{"formula": "Ti2Sn2S4Te3Se", "case": "atomically thin sheet", "xc": "PW91", "remark": "doubtful: it includes the strain energy of another functional's geometry", "ΔE_mix vs. isostructural 2D TiSnS2Se2 and 2D TiSnS2Te2 [meV/atom]": -0.467}